Calculated properties

With HSE06, we obtain for orthorhombic In2GaAl3As6 (#21) a theoretical minimum direct band gap of 1.633 eV.
Calculations on tetragonal ordered Sn0.75Si0.25O2 (#115) (under an applied pressure of 2.5 GPa) with HSE06 yield a theoretical minimum direct band gap of 3.815 eV.
Calculations on trigonal CsK2Br3 (#164) with r2SCAN+D3(BJ) yield a theoretical minimum direct band gap of 4.869 eV.
With HSE06, we obtain for Ca2STe (R3m) a theoretical minimum direct band gap of 3.152 eV.